DFT results

Crystal; System; Functional; Remark; Reaction energy (from the separated reactants to the adsorbed products) [eV]; Reaction energy (from the separated reactants to the separated products) [eV]; Desorption energy of the gaseous product [eV]
hydroxylated monoclinic HfO2(-111), with 2.3 terminal OH and 2.3 bridging OH per nm²; reaction O-H* + HfCl4 → O-HfCl3* + HCl, 1.31 nm² cell; ωB97M-V//r2SCAN+rVV10; not checked against measurements; -2.59; -1.88; 0.70